[VASP (PBE, half hole)] F-Si(O)(O)-O-Si(CH2)-CH3 surface dimer strained by +1%: O 1s shift = -0.08 eV, Si 2p shift of the right atom = 1.23 eV
[r2SCAN ΔSCF with a full core hole] +1%-strained Cl–Si(O)–NH–Si–CH3 dimer configuration: O 1s shift = -0.90 eV, Si 2p shift of the left atom = 2.06 eV, Si 2p shift of the right atom = 0.82 eV
[r2SCAN ΔSCF with a full core hole] H–Si–S–Si–OH dimers at +0.5% strain: O 1s shift = 0.01 eV, Si 2p shift of the left atom = 0.53 eV
[r2SCAN ΔSCF with a full core hole] −2% strained Cl-Si(O)(O)-S-Si-OH dimer: O 1s shift = -0.07 eV, Si 2p shift of the right atom = 1.35 eV
[Quantum ESPRESSO (PBE, equivalent core)] dimerized surface with H–Si–Si(O)–OCH3 units at −0.5 percent applied strain: O 1s shift = 0.09 eV, Si 2p shift of the left atom = 0.12 eV
[VASP (PBE, half hole)] +2%-strained surface with H3CO–Si(O)(O)–Si–OH dimers: O 1s shift = 0.30 eV, Si 2p shift of the left atom = 2.44 eV